DFT-LDA run on hexagonal CrGa2 in P6/mmm, no. 191 (remark: doubtful: it relaxed to a cell whose proportions differ from the given one's by over 8%) finished: DOS near EF (about ±0.2 eV) = 0.786 states/eV per atom, average electron speed at the Fermi level = 2.690 10⁵ m/s, shear modulus (VRH average) = 42.01 GPa, isotropic Young's modulus in the Voigt–Reuss–Hill (VRH) scheme = 116.0 GPa, C11 = 199.9 GPa, C12 = 168.9 GPa
HSE run on rhombohedral RbTmO2 in R-3m, no. 166 finished: calculated bandgap energy = 0.0 eV
HSE run on trigonal RbMgCrBr6 in P312, no. 149 finished: volume = 34 Å3/atom
r²SCAN run on Mn5Fe in Cmmm (remark: doubtful: the run may have ended in a false, metastable or unconverged electronic or spin state) finished: volumetric mass density = 6.153 g/cm³
optPBE-vdW run on cubic SiH4 in I-43m, no. 217, -0.8% isotropic strain within the (111) plane finished: volume = 14 Å3/atom
PET-MAD-S 1.6 (machine-learned potential) run on hexagonal Pb4CdTe5 in P-6m2, no. 187 finished: volume = 41 Å3/atom
HSE06+BSE run on monoclinic Nb2O5 in C2/m, no. 12, +4.5% shear, axes [001] and [010] finished: Eb (lowest direct exciton) = 0.658 eV, lowest dipole-allowed exciton energy = 3.572 eV, n at 589 nm including e–h interaction = 2.210 [experiment: unstrained Nb2O5 (B, C2/c): refractive index 2.64 (at 632.8 nm)]
TM run on rhombohedral MgLa2GeO6 in R-3, no. 148 finished: volume = 12 Å3/atom
PET-OMAD-S (machine-learned potential) run on tetragonal CuGa2Te4 in I-42m, no. 121, initial structure Fmm2 finished: C44 = 23.40 GPa, Poisson's ratio νH in the Hill approximation = 0.312, polycrystalline P-wave velocity = 3.040 km/s, transverse acoustic velocity vT in polycrystalline form = 1.588 km/s, θD^el = 174.0 K
r²SCAN run on orthorhombic Sc2LiAgTe4 in Ima2, no. 46 finished: hole eff. mass (directional harmonic avg.) = 0.465 m0
r²SCAN run on Sn2Zn3Te2O3 in P1 finished: me* = 0.36 m0
GAM run on orthorhombic MoWO5 in Amm2, no. 38 finished: DOS near EF (about ±0.2 eV) = 0.321 states/eV per atom